According to RPBE//rev-vdW-DF2, NH(a) → H(a) + N(a) on the Mo(110) surface with a preadsorbed NH layer of areal density 12.5 nm⁻² (1.12 nm² cell) has a reverse activation barrier from the separately adsorbed products of 1.48 eV and a transition-state energy relative to that on the clean surface, both referenced to the gas phase of 1.29 eV.